When the reaction Si-N + HF → Si-F + H-N of one molecule with one Si-N bond in SiBCN (amorphous, 8 at% H, model formula Si28B24N54C8H10) (at one 1.74 Å bond picked as typical, with the attacked Si bonded to 4 N, and the leaving N to 1 B and 2 Si at angles of 116° and 121° to the bond) is calculated with r2SCAN+rVV10 (remark: the glass is a bond-switching model; this glass's gap and easiest reactions may be those of defects; the attacked bond doesn't fully break), the calculated electronic gap of the cell at k = 0 in the transition state (TS) is 2.69 eV and the calculated HOMO–LUMO gap of the product cell at Γ is 2.64 eV.

We ran r2SCAN+rVV10 on the reaction P-O + HF → P-F + H-O of one molecule with one P-O bond in borophosphosilicate glass with three B and two P to 14 Si (modelled as Si28B6P4O75) (at one 1.57 Å bond picked for a low transition state and for a low product, with the attacked P bonded to 4 O, and the leaving O to 1 P and 1 Si at an angle of 151° to the bond) (remark: the glass is a bond-switching model; the highest of 2 saddles; the H passes by way of another atom; a higher saddle may lie on the way) and found that its calculated electronic gap of the cell at k = 0 in the transition state (TS) is 5.47 eV.

We ran PBE0-D3(BJ) on r2SCAN+rVV10 geometries on the reaction Si-N + H2O → Si-OH + H-N of one molecule with one Si-N bond in Si-rich a-SiN:H with 13 at.% H (Si52N56H16 model) (at one 1.71 Å bond picked as typical, with the attacked Si bonded to 4 N, and the leaving N to 3 Si at angles of 105° and 117° to the bond) (remark: the glass is a bond-switching model; the attacked bond doesn't fully break) and found that its calculated electronic gap of the cell at k = 0 in the transition state (TS) is 3.92 eV and its calculated HOMO–LUMO gap of the product cell at Γ is 3.99 eV.

When the reaction In-O + H2O → In-OH + H-O of one molecule with one In-O bond in non-crystalline InGaZnO4 (at one 2.09 Å bond picked as typical, with the attacked In bonded to 5 O, and the leaving O to 1 Ga, 1 Zn and 1 In at angles of 102° and 137° to the bond) is calculated with r2SCAN+rVV10 (remark: a learned potential made the glass), the calculated E_g(Γ) before the molecule arrives is 1.49 eV and the calculated Γ-point band gap of the supercell in the pre-reaction complex is 1.50 eV.

When the reaction Si-O + H2O → Si-OH + H-O of one molecule with one Si-O bond in organosilicate glass (SiCOH) with one methyl group to three Si (modelled as Si30C10O55H30) (at one 1.62 Å bond picked as typical, with the attacked Si bonded to 4 O, and the leaving O to 2 Si at an angle of 132° to the bond) is calculated with PBE0-D3(BJ) on r2SCAN+rVV10 geometries (remark: the glass is a bond-switching model), the calculated E_g(Γ) before the molecule arrives is 7.95 eV, the calculated Γ-point band gap of the supercell in the pre-reaction complex is 7.73 eV, the calculated electronic gap of the cell at k = 0 in the transition state (TS) is 7.80 eV and the calculated HOMO–LUMO gap of the product cell at Γ is 7.97 eV.

We ran PBE0-D3(BJ) on r2SCAN+rVV10 geometries on the reaction Si-O + NH3 → Si-NH2 + H-O of one molecule with one Si-O bond in SiOₓ glass (x = 1.75, simulated as Si40O70) (at one 1.63 Å bond picked for a low transition state, with the attacked Si bonded to 4 O, and the leaving O to 2 Si at an angle of 140° to the bond) (remark: the glass is a bond-switching model) and found that its calculated E_g(Γ) before the molecule arrives is 6.54 eV, its calculated Γ-point band gap of the supercell in the pre-reaction complex is 6.58 eV, its calculated electronic gap of the cell at k = 0 in the transition state (TS) is 6.63 eV and its calculated HOMO–LUMO gap of the product cell at Γ is 6.58 eV.

When the reaction Si-O + HF → Si-F + H-O of one molecule with one Si-O bond in hydrogen-free silicon oxycarbide glass with 9 atomic percent carbon (simulated as Si42C10O64) (at one 1.61 Å bond picked as typical, with the attacked Si bonded to 4 O, and the leaving O to 2 Si at an angle of 122° to the bond) is calculated with PBE0-D3(BJ) on r2SCAN+rVV10 geometries (remark: the glass is a bond-switching model), the calculated E_g(Γ) before the molecule arrives is 6.71 eV and the calculated Γ-point band gap of the supercell in the pre-reaction complex is 6.71 eV.

When the reaction Si-H + H2 → Si-H + H2 of one molecule with one Si-H bond in hydrogenated amorphous silicon carbonitride (SiCN:H) with 39% H (modelled as Si36N22C28H54) (at one 1.48 Å bond picked for a low transition state, with the attacked Si bonded to 1 H and 3 C, and the leaving H to 1 Si) is calculated with PBE0-D3(BJ) on r2SCAN+rVV10 geometries (remark: the glass is a bond-switching model), the calculated E_g(Γ) before the molecule arrives is 5.67 eV, the calculated Γ-point band gap of the supercell in the pre-reaction complex is 5.65 eV and the calculated HOMO–LUMO gap of the product cell at Γ is 5.67 eV.

We ran PBE0-D3(BJ) on r2SCAN+rVV10 geometries on the reaction Zr-O + HCl → Zr-Cl + H-O of one molecule with one Zr-O bond in non-crystalline ZrO2 (at one 2 Å bond picked for a low transition state, with the attacked Zr bonded to 6 O, and the leaving O to 2 Zr at an angle of 146° to the bond) (remark: a learned potential made the glass) and found that its calculated E_g(Γ) before the molecule arrives is 6.01 eV and its calculated Γ-point band gap of the supercell in the pre-reaction complex is 5.90 eV.

We ran PBE0-D3(BJ) on r2SCAN+rVV10 geometries on the reaction Hf-O + HBr → Hf-Br + H-O of one molecule with one Hf-O bond in non-crystalline HfO2 (at one 1.92 Å bond picked for a low transition state, with the attacked Hf bonded to 7 O, and the leaving O to 2 Hf at an angle of 113° to the bond) (remark: a learned potential made the glass; the molecule falls apart with no barrier; the attacked bond doesn't fully break) and found that its calculated HOMO–LUMO gap of the product cell at Γ is 5.70 eV.

We ran PBE0-D3(BJ) on r2SCAN+rVV10 geometries on the reaction Si-CH3 + H2 → Si-H + CH4 of one molecule with one Si-CH3 bond in methyl-terminated OSG (SiCOH) with Me/Si = 1.0 (Si22C22O33H66 cell) (at one 1.86 Å bond picked for a low transition state, with the attacked Si bonded to 2 O and 2 C, and the leaving C to 3 H and 1 Si at angles of 110°, 111° and 112° to the bond) (remark: the glass is a bond-switching model) and found that its calculated E_g(Γ) before the molecule arrives is 7.65 eV, its calculated Γ-point band gap of the supercell in the pre-reaction complex is 7.72 eV, its calculated electronic gap of the cell at k = 0 in the transition state (TS) is 6.35 eV and its calculated HOMO–LUMO gap of the product cell at Γ is 7.90 eV.

When the reaction Si-H + HBr → Si-Br + H2 of one molecule with one Si-H bond in hydrogenated amorphous silicon nitride (SiN:H) with 20% H (modelled as Si44N62H26) (at one 1.47 Å bond picked as typical, with the attacked Si bonded to 1 H and 3 N, and the leaving H to 1 Si) is calculated with PBE0-D3(BJ) on r2SCAN+rVV10 geometries (remark: the glass is a bond-switching model), the calculated E_g(Γ) before the molecule arrives is 6.01 eV, the calculated Γ-point band gap of the supercell in the pre-reaction complex is 5.65 eV and the calculated HOMO–LUMO gap of the product cell at Γ is 5.86 eV.

When the reaction Si-C + HF → Si-F + H-C of one molecule with one Si-C bond in organosilicate glass (SiCOH) with CH2 as a quarter of its bridges (modelled as Si32C16O48H32) (at one 1.85 Å bond picked for a low transition state, with the attacked Si bonded to 2 O and 2 C, and the leaving C to 2 H and 2 Si at angles of 107°, 108° and 120° to the bond) is calculated with PBE0-D3(BJ) on r2SCAN+rVV10 geometries (remark: the glass is a bond-switching model), the calculated E_g(Γ) before the molecule arrives is 7.13 eV, the calculated Γ-point band gap of the supercell in the pre-reaction complex is 7.24 eV, the calculated electronic gap of the cell at k = 0 in the transition state (TS) is 7.35 eV and the calculated HOMO–LUMO gap of the product cell at Γ is 7.31 eV.

When the reaction Si-O + H2 → Si-H + H-O of one molecule with one Si-O bond in non-crystalline HfSiO4 (at one 1.59 Å bond picked for a low transition state, with the attacked Si bonded to 4 O, and the leaving O to 1 Si and 1 Hf at an angle of 103° to the bond) is calculated with r2SCAN+rVV10 (remark: a learned potential made the glass; the attacked bond doesn't fully break), the calculated electronic gap of the cell at k = 0 in the transition state (TS) is 4.52 eV and the calculated HOMO–LUMO gap of the product cell at Γ is 4.69 eV.

We ran PBE0-D3(BJ) on r2SCAN+rVV10 geometries on the reaction Si-O + H2O → Si-OH + H-O of one molecule with one Si-O bond in non-crystalline Y2Si2O7 (at one 1.7 Å bond picked for a low product, with the attacked Si bonded to 4 O, and the leaving O to 2 Si and 1 Y at angles of 128° and 139° to the bond) (remark: a learned potential made the glass; the highest of 3 saddles; the H passes by way of another atom) and found that its calculated electronic gap of the cell at k = 0 in the transition state (TS) is 6.79 eV.

We ran r2SCAN+rVV10 on the reaction Mg-O + H2O → Mg-OH + H-O of one molecule with one Mg-O bond in non-crystalline MgSiO3 (at one 1.99 Å bond picked as typical, with the attacked Mg bonded to 5 O, and the leaving O to 1 Si and 2 Mg at angles of 121° and 145° to the bond) (remark: a learned potential made the glass) and found that its calculated E_g(Γ) before the molecule arrives is 4.24 eV and its calculated Γ-point band gap of the supercell in the pre-reaction complex is 4.26 eV.

We ran PBE0-D3(BJ) on r2SCAN+rVV10 geometries on the reaction Si-O + HF → Si-F + H-O of one molecule with one Si-O bond in phosphosilicate glass with one P to eight Si (modelled as Si32P4O74) (at one 1.62 Å bond picked as typical, with the attacked Si bonded to 4 O, and the leaving O to 2 Si at an angle of 148° to the bond) (remark: the glass is a bond-switching model) and found that its calculated E_g(Γ) before the molecule arrives is 7.79 eV, its calculated Γ-point band gap of the supercell in the pre-reaction complex is 7.78 eV, its calculated electronic gap of the cell at k = 0 in the transition state (TS) is 7.75 eV and its calculated HOMO–LUMO gap of the product cell at Γ is 7.76 eV.

When the reaction Si-O + H2O → Si-OH + H-O of one molecule with one Si-O bond in organosilicate glass (SiCOH) with two methyl groups to three Si (modelled as Si27C18O45H54) (at one 1.61 Å bond picked for a low transition state, with the attacked Si bonded to 4 O, and the leaving O to 2 Si at an angle of 133° to the bond) is calculated with PBE0-D3(BJ) on r2SCAN+rVV10 geometries (remark: the glass is a bond-switching model), the calculated E_g(Γ) before the molecule arrives is 7.91 eV, the calculated Γ-point band gap of the supercell in the pre-reaction complex is 7.82 eV, the calculated electronic gap of the cell at k = 0 in the transition state (TS) is 7.87 eV and the calculated HOMO–LUMO gap of the product cell at Γ is 7.71 eV.

We ran PBE0-D3(BJ) on r2SCAN+rVV10 geometries on the reaction Si-H + NH3 → Si-NH2 + H2 of one molecule with one Si-H bond in amorphous Si40C44H60 (SiC:H, [H] = 42 at.%) (at one 1.49 Å bond picked for a low transition state, with the attacked Si bonded to 1 H and 3 C, and the leaving H to 1 Si) (remark: the glass is a bond-switching model) and found that its calculated E_g(Γ) before the molecule arrives is 4.32 eV, its calculated Γ-point band gap of the supercell in the pre-reaction complex is 4.33 eV and its calculated HOMO–LUMO gap of the product cell at Γ is 4.34 eV.

We ran PBE0-D3(BJ) on r2SCAN+rVV10 geometries on the reaction Si-O + H2O → Si-OH + H-O of one molecule with one Si-O bond in amorphous SiO2 of low density (at one 1.63 Å bond picked for a low transition state, with the attacked Si bonded to 4 O, and the leaving O to 2 Si at an angle of 125° to the bond) (remark: the glass is a bond-switching model) and found that its calculated E_g(Γ) before the molecule arrives is 8.24 eV, its calculated Γ-point band gap of the supercell in the pre-reaction complex is 7.83 eV, its calculated electronic gap of the cell at k = 0 in the transition state (TS) is 7.89 eV and its calculated HOMO–LUMO gap of the product cell at Γ is 8.29 eV.

We ran PBE0-D3(BJ) on r2SCAN+rVV10 geometries on the reaction Si-O + NH3 → Si-NH2 + H-O of one molecule with one Si-O bond in non-crystalline Si2N2O (at one 1.63 Å bond picked for a low transition state, with the attacked Si bonded to 3 O and 1 N, and the leaving O to 2 Si at an angle of 120° to the bond) (remark: a learned potential made the glass) and found that its calculated E_g(Γ) before the molecule arrives is 5.91 eV and its calculated Γ-point band gap of the supercell in the pre-reaction complex is 5.98 eV.

We ran PBE0-D3(BJ) on r2SCAN+rVV10 geometries on the reaction Hf-N + NH3 → Hf-NH2 + H-N of one molecule with one Hf-N bond in non-crystalline Hf2Si2O5N2 (at one 2 Å bond picked as typical, with the attacked Hf bonded to 5 O and 1 N, and the leaving N to 2 Si and 1 Hf at angles of 100° and 139° to the bond) (remark: a learned potential made the glass) and found that its calculated E_g(Γ) before the molecule arrives is 5.32 eV and its calculated Γ-point band gap of the supercell in the pre-reaction complex is 5.26 eV.

We ran PBE0-D3(BJ) on r2SCAN+rVV10 geometries on the reaction Si-Si + H2 → Si-H + H-Si of one molecule with one Si-Si bond in H12Si108 model of a-Si:H with 10% H (at one 2.43 Å bond picked for a low product, with the attacked Si bonded to 4 Si, and the leaving Si to 4 Si at angles of 62°, 91° and 119° to the bond) (remark: a learned potential made the glass) and found that its calculated E_g(Γ) before the molecule arrives is 2.23 eV, its calculated Γ-point band gap of the supercell in the pre-reaction complex is 2.21 eV and its calculated HOMO–LUMO gap of the product cell at Γ is 2.21 eV.

When the reaction Y-O + H2O → Y-OH + H-O of one molecule with one Y-O bond in non-crystalline Y2O3 (at one 2.49 Å bond picked as typical, with the attacked Y bonded to 5 O, and the leaving O to 4 Y at angles of 102°, 114° and 115° to the bond) is calculated with PBE0-D3(BJ) on r2SCAN+rVV10 geometries (remark: a learned potential made the glass; the molecule falls apart with no barrier; the attacked bond doesn't fully break), the calculated HOMO–LUMO gap of the product cell at Γ is 5.74 eV.

We ran PBE0-D3(BJ) on r2SCAN+rVV10 geometries on the reaction Si-N + NH3 → Si-NH2 + H-N of one molecule with one Si-N bond in amorphous SiOCN with 11% H (modelled as Si40O40N18C10H14) (at one 1.77 Å bond picked as typical, with the attacked Si bonded to 1 O, 2 N and 1 C, and the leaving N to 3 Si at angles of 107° and 122° to the bond) (remark: the glass is a bond-switching model; leaves out any barrier to the bond's final parting) and found that its calculated electronic gap of the cell at k = 0 in the transition state (TS) is 6.39 eV.